First-principles data

An O atom (of a hydroxyl; neighbours Ga at 1.88 Å (which has 4 O), In at 2.15 Å (5 O); H at 0.993 Å; 0.99 Å from the defect) at an O vacancy holding two H (charge +2; as one H on metal and a hydroxyl; the missing O was bonded to 2 In and 2 Zn; nearest metals Zn at 1.9 Å, Zn at 2.0 Å, In at 2.3 Å, In at 2.7 Å and Ga at 3.5 Å) in amorphous InGaZnO4 of low density (5.24 g/cm³) was studied in HSE06 ΔSCF on r²SCAN geometries (remark: a learned potential made the glass; without the cell's charged background, about 0.2 eV higher per unit of positive charge), where its XPS chemical shift ΔE_b of the O 1s level relative to its mean in the defect-free film equals 1.12 eV.